HSE06 ΔSCF on r2SCAN+rVV10 geometries run on Si(110):H with a single H on every topmost Si atom, surface Si atom (bonded to 4 Si, and to Ru of the adsorbate; 1.9 Å below the adsorbate-free surface's top heavy atom) beside reacted RuO4 (split into HO3Ru (with H from the slab, on Si) and O (on Si)), adsorbed at an areal density of 0.80/nm² (remark: its lab check passed, but had no case like this; other products may be lower) finished: Si 2p3/2 core ionization energy (relative to the vacuum level of the surface with no adsorbate, calibrated using one experimental peak) = 104.34 eV, Si 2p3/2 CLS relative to the substrate component = 0.38 eV